Computed values

Within r2SCAN+rVV10, Li$_{3}$TaTe$_{4}$ in P-43m, No. 215 is found to have a shear modulus G of 4 GPa and an E-modulus of 11 GPa.